Calculated properties

When Bi substituting for La in A-La2O3 (spin state with total moment 1 μB for defect charge -1 and 0 μB for defect charge -2) is calculated with r2SCAN (remark: one charge is never the lowest (negative U); the same atoms are lower as another defect; such barriers missed their lab check, and real ones can be far lower), the classical capture barrier from the configuration-coordinate curves (electron capture at charge -1) is 0.00 eV and the Marcus capture barrier (electron capture at charge -1) is 0.00 eV.
When the reaction Al(CH3CH(CH2)CH3)2(dmap)* → Al(CH3CH(CH2)CH3)(dmap)* + CH3CH(CH2)CH3* on Al-terminated Ni2Al3(10-11) (dmap: 1-dimethylamino-2-propoxide) is calculated with harmonic transition-state theory on RPBE//rev-vdW-DF2, the log10 of the forward rate constant in s⁻¹ (200 °C) is 6.9, the log10 of the forward rate constant in s⁻¹ (300 °C) is 7.9, the log10 of the forward rate constant in s⁻¹ (400 °C) is 8.6, the log10 of the backward rate constant in s⁻¹ (300 °C, per site at unit coverages) is -1.5 and the log10 of the reaction probability per collision from the gas (300 °C) is -11.2.
When the aqueous cleavage of the Si-N bond of SiF3-NHSi(CH3)3 (a cluster model of SiCN) by H3PO4 (3 further explicit waters, etchant at 1 mol/L, an alternative to the lowest path found, associative path) is calculated with PBE0-D3(BJ)/SMD//B3LYP-D4 (remark: this method missed its lab check; rough, as a constrained structure stands in for a saddle; ωB97M-V's Si-N barriers are far below those from measured etch rates), the Gibbs energy barrier at 25 °C (largest rise from the reactants or any minimum reached first) is 63.4 kJ/mol.
We ran ωB97X-D3(BJ) on the gas-phase oxidative addition IrCp + CH3CH2I → Ir(C2H5)CpI and found that its C-I distance (broken bond, in the product) is 3.29 Å, its C-I Mayer bond order (broken bond, in the product) is 0.00, its Ir-C distance (new bond in the product) is 2.06 Å, its Ir-C Mayer bond order (new bond in the product) is 0.87, its Ir-I distance (new bond in the product) is 2.63 Å and its Ir-I Mayer bond order (new bond in the product) is 0.80.
We ran r²SCAN+rVV10 on the added Zr atom (originally bonded to 6 F) carrying 2 Br (the surface has 2 F fewer) on β-ZrF4(100) with one extra ZrF4 unit (1.54 nm² slab cell) and found that its Bader charge of the Zr atom is 2.67 e, its total Bader charge of the ligands is -1.11 e, its outward displacement of the Zr atom is -0.13 Å, its length of the Zr atom's shortest bond to the surface is 1.98 Å and its number of the Zr atom's remaining bonds to the surface is 4.
We ran RPBE//rev-vdW-DF2 on AlH2/NiAl(100) (Al-terminated) (remark: the same calculation in rev-vdW-DF2 missed its lab check) and found that its formation energy (against Al(s) and H2(g)) is -0.83 eV.
We ran HSE06 on F on O's site next to Zr on Y's site in cubic Y2O3 [Ia-3] (charge +1, spin 1/2, on the Y site with 6 O at a mean 2.28 Å, about C1 symmetry) and found that its net spin on all the F atoms is 0.02 electrons, its net spin on all the O atoms is 0.32 electrons, its net spin on all the Y atoms is 0.19 electrons and its net spin on all the Zr atoms is 0.47 electrons.
When a Si vacancy with added 2 H near the interface of nitrided SiO2 on 4H-SiC(11-20) (2.2 Å into the 4H-SiC from interface 1) is calculated with r2SCAN (remark: one site in one model; a nearby site is lower; a lower state of another sort isn't counted; not checked against measurements), the binding energy (positive if bound) relative to 2 free H atoms (Fermi level at the CBM of 4H-SiC) is 8.41 eV.
We ran B2GP-PLYP-D3(BJ)//ωB97X-D3(BJ) on the gas-phase ion-pair formation e⁻ + NiH(dmamp) → Ni(dmamp)⁺ + H⁻ + e⁻ (dmamp: 1-dimethylamino-2-methyl-2-propoxo) (remark: not checked against measurements) and found that its thermochemical threshold energy at 0 K is 8.61 eV.
We ran r²SCAN+rVV10 with HSE06 band edges on Bi substituting for Se in monoclinic As2Se3 [C2/m, #12] (4i lattice site, nearest-neighbour shell of 3 As atoms, mean separation 2.58 Å) (remark: spin-orbit coupling matters here, and is left out; a charge may not be stable; this method missed its lab check) and found that its transition level above valence band (+3/+1) is 0.18 eV and its transition level below conduction band (+3/+1) is 0.88 eV.
When the vacancy-O pair (V_N–O_N) in beta-Si3N4 [P63/m, #176] (N sites with 3 Si ligands, mean bond length 1.73 Å, and 3 Si ligands, mean bond length 1.74 Å, net spin moment 0 μB when the charge is 0 and 1 μB when it is -1, metastable geometry at charge 0) is calculated with r2SCAN, the mass-weighted displacement ΔQ between the charge states (0/-1) is 2.88 amu^½ Å and the largest displacement of an atom between the charge states (0/-1) is 0.45 Å.
We ran r²SCAN+rVV10 on the band of the Hf-O stretch of O bonded to Hf and Mo (mixed with the antisymmetric Hf-O stretch of O bonded to three Hf and Mo; the higher in wavenumber of 2 such; 2 modes per cell) at the reacting site after the step O-H* + O-MoO2Cl* → (O)2MoO2* + HCl (earlier: MoO2Cl2 binds at O-H and loses Cl as HCl) on hydroxylated m-HfO2(-111) with 2.3 terminal and 2.3 bridging OH groups per nm² (1.3 nm² per periodic cell) (remark: other bonds also changed, which the equation doesn't show; the product may have lower forms; less sure, as it couples to atoms that were held) and found that its share of the named motion in the band is 54 %.
We ran r2SCAN on bulk fcc Cu without defects (0 K tensile loading normal to (553), laterally clamped and unsheared, slip excluded by the minimal cell, tension-positive convention) and found that its normal stress (at 30% strain) is 22.6 GPa and its normal stress (at 33% strain) is 21.5 GPa.
When a B interstitial in hexagonal TaSi2 [P6222, #180] (most favorable position, B surrounded by 4 Si and 4 Ta atoms) is calculated with r2SCAN, the Bader charge of B is -2.18 e and the Bader volume of B is 12.8 Å³.
We ran harmonic transition-state theory on optB88-vdW//rev-vdW-DF2 on the reaction Si3H8* → SiH3SiH2* + SiH3* on Ni-terminated δ-Ni2Si(100) (axes b < a < c) precovered with 13.4 Si per nm² (1.05 nm² cell) (remark: the same calculation in rev-vdW-DF2 missed its lab check on clean surfaces' barriers; the surface itself rearranges) and found that its log10 of the forward rate constant in s⁻¹ (200 °C) is 4.2, its log10 of the forward rate constant in s⁻¹ (300 °C) is 5.6, its log10 of the forward rate constant in s⁻¹ (400 °C) is 6.5, its log10 of the backward rate constant in s⁻¹ (300 °C, per site at unit coverages) is -6.0 and its log10 of the reaction probability per collision from the gas (300 °C) is -4.9.
When the reaction RuOF4* → RuF4* + O* on Ru(0001) precovered with 9.8 O per nm² (1.02 nm² cell) is calculated with harmonic transition-state theory on RPBE//rev-vdW-DF2 (remark: the layer rearranges into a higher form than its reference, and a lower one may exist; may be too fast, as any rise to the separated fragments isn't counted), the log10 of the forward rate constant in s⁻¹ (200 °C) is 6.4, the log10 of the forward rate constant in s⁻¹ (300 °C) is 7.5 and the log10 of the forward rate constant in s⁻¹ (400 °C) is 8.2.
We ran HSE06 on Nb substituting for Si in zinc-blende Si0.5Ge0.5 [F-43m, #216] (an ordered alloy, charge 0, spin 1/2, about D2d symmetry, nucleus: Si with 4 Ge at 2.40 Å, 3.95 Å from the atom with the most spin, mean of 4 alike) (remark: the isotropic part lacks core polarization) and found that its isotropic ²⁹Si hyperfine coupling a is -1.58 MHz and its axial ²⁹Si hyperfine coupling b (A∥ = a + 2b) is 0.33 MHz.
When Zr substituting for Al in wurtzite AlN [P63mc, #186] (charge 0, spin 1/2, about Cs symmetry, nucleus: Al with 4 N at 1.87 to 1.91 Å, 3.3 Å from the atom with the most spin) is calculated with HSE06, the quadrupole coupling eQVzz/h of ²⁷Al is -3.06 MHz, the field-gradient asymmetry η is 0.78, the net spin on the atom (in its Voronoi cell) is 0.013 electrons, the net s spin on the atom (in its PAW sphere) is 0.002 electrons, the net p spin on the atom (in its PAW sphere) is 0.003 electrons and the net d spin on the atom (in its PAW sphere) is 0.002 electrons.
When grain-boundary diffusion of Ti along the Σ11 (113)[1-10] symmetric tilt boundary of fcc Ir is calculated with r2SCAN (remark: this method missed its lab check), the migration barrier of the pair of substitutional Ti and a vacancy on Ir sites (along [1-10]) is 1.41 eV and the migration barrier of the pair of substitutional Ti and a vacancy on Ir sites (along [33-2]) is 2.51 eV.
When the second transition state in the aqueous cleavage of the Si-Si bond of SiF3-Si(OH)3 (a cluster model of silicon) by OH⁻ (3 further explicit waters, etchant at 1 mol/L, associative path; at this point: Si-Si breaks and H transfer) is calculated with B3LYP-D4/C-PCM, the Si-Si distance (bond to the leaving group) is 3.271 Å and the magnitude of the imaginary frequency is 154 cm-1.
We ran r2SCAN on a Ti vacancy in a stack of amorphous HfO2 between TiN(001) electrodes (N = 8.6×10¹³ cm⁻², inside the electrode at 4.2 Å from interface 1, first shell of 6 N) (remark: one site in one model; not checked against measurements) and found that its formation energy at the electrode's Fermi level (against hcp Ti) is 3.38 eV.
We ran transition-state theory on ωB97M-V//r²SCAN+rVV10 on the ligand transfer F* + Hacac → acac* + HF, which hands acac to the added Ga atom (originally bonded to 6 F) on GaF3(01-12) with an extra GaF3 formula unit (2.01 nm² slab cell) (remark: r2SCAN+rVV10 missed its lab check on barriers; a bond has opened before the start, over an unknown barrier; a higher saddle may lie on the way; the barrier may be largely the molecule's release from another site) and found that its log10 of the rate constant of crossing the barrier in s⁻¹ (from the adsorbed state, 150 °C) is -4.3, its log10 of the rate constant of crossing the barrier in s⁻¹ (from the adsorbed state, 250 °C) is -1.1 and its log10 of the rate constant of crossing the barrier in s⁻¹ (from the adsorbed state, 350 °C) is 1.2.
We ran r2SCAN on Ga2O3 [R-3c] (corundum-type structure, in tension along [10-10], other stresses relaxed) and found that its Young's modulus (at small strain) is 300 GPa.
When the reaction Se-Se + CH3OH → Se-OCH3 + H-Se of one molecule with one Se-Se bond in amorphous-phase GeSe2 (d(Se–Se) = 2.35 Å for a single typical bond, attacked Se: 1 Se, 1 Ge, leaving Se: 1 Se, 1 Ge, 97° to the bond) is calculated with r²SCAN+rVV10 (remark: this method missed its lab check on reaction energies; a learned potential made the glass; includes a lasting rearrangement of the glass), the free energy of reaction (each gas at 1 bar, 25 °C) is 1.69 eV, the free energy of reaction (each gas at 1 bar, 400 °C) is 2.32 eV and the free energy of reaction (each gas at 1 bar, 900 °C) is 3.10 eV.
We ran a collision-limit estimate on ωB97M-V//PBE0-D3(BJ) on the gas-phase reaction [ZnMeF]2 → 2 ZnMeF (remark: not checked against measurements) and found that its log10 of an upper bound on the high-pressure rate constant in s⁻¹ (200 °C) is 4.1, its log10 of an upper bound on the high-pressure rate constant in s⁻¹ (300 °C) is 6.4 and its log10 of an upper bound on the high-pressure rate constant in s⁻¹ (400 °C) is 7.9.
When the recoil ejection of F from the surface of rearranged form of amorphous SiO2 with free OH, then modified (added HF: 0.7 per nm²) (kick along the outward normal to the F atom, which has 1 F-Si bond to the surface and is outermost, 1.45 nm² cell at 0 K) is calculated with HSE06 on r²SCAN geometries (remark: not checked against measurements; a learned potential made the glass), the frozen-atom removal energy (to take neutral F far away with every atom frozen) is 6.95 eV.
When Ir at the Σ13 (510)[001] symmetric tilt grain boundary in bcc Mo (areal solute density 1/0.76 nm⁻²) is calculated with r2SCAN (remark: not checked against measurements), the free-surface segregation energy from a substitutional site in bulk Mo (negative if bound) (solute left where the cleavage finds it) is -1.38 eV.
When the splitting of adsorbed CH2N into adsorbed HCN and one hydrogen adatom on the Al-terminated (001) face of theta-phase CuAl2 precovered with nitrogen at an areal density of 8.2 atoms/nm² (slab cell with a surface area of 1.46 nm²) is calculated with RPBE//rev-vdW-DF2 (remark: not checked against measurements; the surface itself rearranges; the layer rearranges into a higher form than its reference, and a lower one may exist; the layer rearranges into a lower form than its reference; the layer has a lower arrangement that the search missed; the search may have missed a lower arrangement of the layer; may include a further rebuilding of the surface), the reaction energy (each species adsorbed separately) is 0.74 eV.
We ran collision theory for hard spheres 5 Å across on the homogeneous gas reaction in which RuH2(PF3)3 oxidatively adds HI to afford RuH3I(PF3)3 (remark: not checked against measurements; no saddle was found, and the real rate may be far lower; the pair may lose H2 instead; one step's saddle wasn't found in DFT; may be far slower at low pressure) and found that its log10 of an upper bound on the rate constant in cm³ molecule⁻¹ s⁻¹ (100 °C, high-pressure limit) is -9.6, its log10 of an upper bound on the rate constant in cm³ molecule⁻¹ s⁻¹ (200 °C, high-pressure limit) is -9.6, its log10 of an upper bound on the rate constant in cm³ molecule⁻¹ s⁻¹ (300 °C, high-pressure limit) is -9.6 and its log10 of an upper bound on the rate constant in cm³ molecule⁻¹ s⁻¹ (400 °C, high-pressure limit) is -9.5.
We ran r2SCAN on Ni on Si's site in 4H-SiC [P63mc] (4H polytype, hexagonal (h) Si site, charge -2, 2 unpaired electrons) and found that its displacement of Ni from the lattice site is 0.05 Å.
When Be on In's site next to O on P's site in zinc-blende InP [F-43m] (charge +2) is calculated with r2SCAN, the Bader charge of In (mean over 2 atoms 4.5 Å from the defect's centre) is 0.83 e, the Bader charge of In (one atom 4.6 Å from the defect's centre) is 0.80 e, the Bader charge of In (mean over 2 atoms 4.8 Å from the defect's centre) is 0.83 e, the Bader charge of P (mean over 2 atoms 5.8 Å from the defect's centre) is -0.81 e and the Bader charge of P (one atom 5.9 Å from the defect's centre) is -0.81 e.
We ran PBEsol on r²SCAN+rVV10 geometries on an unsupported 6-cation-layer slab model of the rutile (P42/mnm) TiO2 (110) surface (2×1 cell, bare, doped with 1 N for O and 1 F for O per 38 Å² cell, dopants in the second cation layer) (remark: the same calculation in r2SCAN+rVV10 missed its lab check) and found that its segregation energy from the film's middle (negative if favorable) is 0.051 eV per N.